Computed values

amorphous-phase In2O3, O atom (bonded to 3 In; 3.14 Å from the defect) at interstitial H (charge -1; as a hydroxyl; nearest metals In at 2.7 Å, In at 2.9 Å, In at 2.9 Å, In at 3.0 Å and In at 3.2 Å) by HSE06 on r²SCAN geometries (remark: such values missed their lab check; a learned potential made the glass; the structure isn't a minimum in HSE06; it may ionize in a larger cell; metals trap two of the electrons, and in HSE06 such forms are almost never as stable as charge +1; includes a lasting rearrangement of the glass) -> NQCC C_Q for ¹⁷O 4.40 MHz
amorphous InGaZnO_x (In/Ga/Zn molar ratio 1/3/2), O atom (bonded to 2 Ga and 1 Zn; 2.62 Å from the defect) at an O vacancy holding one H (charge -1; as H on metal; the missing O was bonded to 2 Ga and 1 Zn; nearest metals Zn at 1.2 Å, Ga at 1.8 Å, Ga at 2.2 Å, Zn at 3.1 Å and Zn at 3.6 Å) by LAK on r²SCAN geometries (remark: such values missed their lab check; a learned potential made the glass; metals trap two of the electrons, and in HSE06 such forms are almost never as stable as charge +1; includes a lasting rearrangement of the glass) -> NQCC C_Q for ¹⁷O 3.03 MHz
amorphous-phase InGaZnO4, O atom (bonded to 2 In and 1 Ga; 2.82 Å from the defect) at an O vacancy (charge 0; the missing O was bonded to 3 In and 1 Zn; nearest metals In at 1.5 Å, In at 2.0 Å, In at 2.4 Å, Zn at 2.5 Å and Zn at 3.1 Å) by HSE06 on r²SCAN geometries (remark: such values missed their lab check; a learned potential made the glass) -> NQCC C_Q for ¹⁷O 3.72 MHz
amorphous InGaZnO_x (In/Ga/Zn molar ratio 10/1/1), O atom (bonded to 3 In and 1 Zn; 3.37 Å from the defect) at interstitial H (charge -1; as a hydroxyl; nearest metals In at 2.4 Å, In at 2.5 Å, In at 2.6 Å, In at 2.7 Å and In at 2.9 Å) by LAK on r²SCAN geometries (remark: such values missed their lab check; a learned potential made the glass; the structure isn't a minimum in HSE06; it may ionize in a larger cell; metals trap two of the electrons, and in HSE06 such forms are almost never as stable as charge +1; includes a lasting rearrangement of the glass) -> NQCC C_Q for ¹⁷O -1.57 MHz
amorphous InGaZnO_x (In/Ga/Zn molar ratio 1/3/6), O atom (bonded to 1 In and 2 Ga; to 1 In, 2 Ga and 1 Zn without the defect; 2.38 Å from the defect) at an O vacancy (charge +2; the missing O was bonded to 1 Ga and 3 Zn; nearest metals Zn at 2.1 Å, Zn at 2.4 Å, Ga at 2.5 Å, Ga at 2.9 Å and Zn at 3.2 Å) by r²SCAN (remark: such values missed their lab check; a learned potential made the glass; the structure isn't a minimum in HSE06; includes a lasting rearrangement of the glass) -> NQCC C_Q for ¹⁷O 4.70 MHz, asymmetry ηQ of the quadrupole coupling tensor 0.76
amorphous In-Ga-Zn oxide (In:Ga:Zn = 3:2:1), O atom (bonded to 1 In and 2 Ga; 3.78 Å from the defect) at interstitial H (charge +1; as a hydroxyl; nearest metals In at 2.6 Å, Ga at 2.6 Å, In at 2.8 Å, In at 3.1 Å and In at 3.1 Å) by r²SCAN (remark: such values missed their lab check; a learned potential made the glass; includes a lasting rearrangement of the glass; the sign means little, as η is near 1) -> NQCC C_Q for ¹⁷O -4.47 MHz, asymmetry ηQ of the quadrupole coupling tensor 0.96
amorphous In-Ga mixed oxide with a molar In-to-Ga ratio of 1:5, O atom (bonded to 3 Ga; 3.10 Å from the defect) at interstitial H (charge +1; as a hydroxyl; nearest metals Ga at 2.4 Å, Ga at 2.5 Å, In at 2.7 Å, Ga at 2.8 Å and Ga at 3.0 Å) by HSE06 on r²SCAN geometries (remark: such values missed their lab check; a learned potential made the glass) -> NQCC C_Q for ¹⁷O 6.14 MHz
amorphous In-Ga-Zn oxide (In:Ga:Zn = 1:4:1), O atom (bonded to 3 Ga; 2.66 Å from the defect) at interstitial H (charge -1; as a hydroxyl; nearest metals Ga at 2.4 Å, Ga at 2.4 Å, Ga at 2.4 Å, Ga at 2.5 Å and Ga at 2.8 Å) by HSE06 on r²SCAN geometries (remark: such values missed their lab check; a learned potential made the glass; it may ionize in a larger cell; metals trap two of the electrons, and in HSE06 such forms are almost never as stable as charge +1) -> NQCC C_Q for ¹⁷O 6.20 MHz
amorphous InGaZnO_x (In/Ga/Zn molar ratio 3/1/1), O atom (bonded to 2 In, 1 Ga and 1 Zn at 1.88 to 2.37 Å), defect-free, quenched sample 3 by r²SCAN with semicore states (remark: such values missed their lab check; a learned potential made the glass) -> NQCC C_Q for ¹⁷O -1.98 MHz
amorphous In-Zn mixed oxide with a molar In-to-Zn ratio of 1:5, O atom (bonded to 1 In and 3 Zn; 2.44 Å from the defect) at interstitial H (charge -1; as a hydroxyl; nearest metals Zn at 2.4 Å, Zn at 2.4 Å, Zn at 2.6 Å, Zn at 2.8 Å and Zn at 2.9 Å) by LAK on r²SCAN geometries (remark: such values missed their lab check; a learned potential made the glass; it may ionize in a larger cell; metals trap two of the electrons, and in HSE06 such forms are almost never as stable as charge +1; includes a lasting rearrangement of the glass; the sign means little, as η is near 1) -> NQCC C_Q for ¹⁷O -2.28 MHz
amorphous InGaZnO_x (In/Ga/Zn molar ratio 1/1/2), O atom (bonded to 1 In, 1 Ga and 2 Zn at 1.85 to 2.32 Å), defect-free, quenched sample 4 by LAK on r²SCAN geometries (remark: such values missed their lab check; a learned potential made the glass; the sign means little, as η is near 1) -> NQCC C_Q for ¹⁷O -2.77 MHz
amorphous Ga-Zn mixed oxide with a molar Ga-to-Zn ratio of 1:5, O atom (neighbours Zn at 1.90 Å (which has 3 O), Zn at 1.92 Å (3 O), Zn at 1.97 Å (4 O), Zn at 2.08 Å (4 O); 2.61 Å from the defect) at an O vacancy (charge +2; the missing O was bonded to 1 Ga and 3 Zn; nearest metals Zn at 2.3 Å, Zn at 2.4 Å, Ga at 2.7 Å, Zn at 2.7 Å and Zn at 3.2 Å) by LAK on r²SCAN geometries (remark: such values missed their lab check; a learned potential made the glass) -> NQCC C_Q for ¹⁷O 2.08 MHz, asymmetry ηQ of the quadrupole coupling tensor 0.78
amorphous In-Ga-Zn oxide (In:Ga:Zn = 3:1:2), O atom (bonded to 2 In and 2 Zn; 3.24 Å from the defect) at an O vacancy (charge +2; the missing O was bonded to 3 In and 1 Ga; nearest metals Ga at 2.2 Å, In at 2.3 Å, In at 2.4 Å, In at 2.5 Å and Zn at 3.2 Å) by LAK on r²SCAN geometries (remark: such values missed their lab check; a learned potential made the glass) -> NQCC C_Q for ¹⁷O 2.08 MHz
amorphous In-Zn mixed oxide with a molar In-to-Zn ratio of 1:1, O atom (bonded to 3 In and 1 Zn; 2.80 Å from the defect) at interstitial H (charge -1; as H on metal; nearest metals In at 1.7 Å, In at 1.9 Å, In at 2.7 Å, In at 2.8 Å and In at 3.4 Å) by r²SCAN (remark: such values missed their lab check; a learned potential made the glass; usually not the lowest form at this charge) -> NQCC C_Q for ¹⁷O 2.49 MHz, asymmetry ηQ of the quadrupole coupling tensor 0.56
amorphous InGaZnO_x (In/Ga/Zn molar ratio 5/1/3), O atom (bonded to 1 In, 1 Ga and 1 Zn at 1.77 to 2.18 Å), defect-free, quenched sample 1 by LAK on r²SCAN geometries (remark: such values missed their lab check; a learned potential made the glass) -> NQCC C_Q for ¹⁷O 3.93 MHz
amorphous In-Ga oxide (In:Ga = 3:1), O atom (bonded to 4 In at 2.13 to 2.27 Å), defect-free, quenched sample 4 by LAK on r²SCAN geometries (remark: such values missed their lab check; a learned potential made the glass) -> NQCC C_Q for ¹⁷O -0.79 MHz